KBaMn3GaAs4 in P2 was studied in r²SCAN (remark: the magnetic order is undecided), where its largest atomic moment equals 4.04 μB, its magnetisation equals 0.25 T and its lead of parallel spins over the best other order equals -341.6 meV per magnetic atom.